Na1 Sb1 Sn1 [R3m] / mBEEF / formation energy -0.3 eV per atom
O1 Sc2 Si2 Sr2 [I4/mmm] / SevenNet-l3i5 (machine-learned potential) / formation energy -1.3 eV per atom
Hf2 Pt1 S8 Sn1 [C2/m] / mTASK (remark: doubtful) / hole effective mass (harmonic mean over directions) 0.922 m_0
Sn3SeS2 [C2/m] / N12 / ω_max(Γ) of the simulation cell 194.2 1/cm
beryllium monosulfide (BeS) [P-3m1], -1% biaxial strain in the (0001) plane / LDA / theoretical lowest direct bandgap 4.655 eV
In1 Sc1 Se3 [P21/m] / HSE06 / theoretical lowest direct bandgap 1.992 eV / hole effective mass (harmonic mean over directions) 0.400 m_0
Lu1 N2 Ta1 [P63/mmc] / HSE06 / volume 12 Å³ per atom
As2 Cs3 Na3 [R-3m] / N12-SX / volume 40 Å³ per atom